compound  space group  method  remark  ΔE_mix vs. C2/m Zr2WTiTe8 and C2/m Hf2WTiTe8 [meV per atom]
HfZrWTiTe8  C2  PET-OMat-S (machine-learned potential)  doubtful: it includes the strain energy of another functional's geometry  -0.470